Simulation summary

Calculations on WTa5Ag2 [P-4m2] with MACE-MPA-0 (machine-learned potential) yield an E_form of 0.29 eV per atom. With RPA@r2SCAN, we obtain for NbWS4 [P2/m] an E_form of -0.92 eV per atom. Calculations on Ta5Ge2C3 [R-3m] with r²SCAN yield an E_form of -0.56 eV per atom. With SCAN, we obtain for Ir2GeB2 [I4/mmm] (remark: doubtful: it includes the strain energy of another functional's geometry) an E_form of -0.13 eV per atom. With r²SCAN, we obtain for Au4MnSe4 [I-42m] an E_form of -0.07 eV per atom. With TPSS, we obtain for SnGeSe2 [P2_1/c] (remark: doubtful: it includes the strain energy of another functional's geometry) an E_form of -0.39 eV per atom. Calculations on CaLaAlS4 [P2_1/m] with GGA-PBEsol yield an E_form of -1.78 eV per atom. With r²SCAN, we obtain for CSi5 [P3m1] an E_form of 0.25 eV per atom.